{"compound": "In5S7", "space_group": "C2/m", "method": "r2SCAN", "net magnetic moment [μB/atom]": 0.00}
{"compound": "Ga2Al5P5S3", "space_group": "Pmc2_1", "method": "r2SCANh", "net magnetic moment [μB/atom]": 0.00}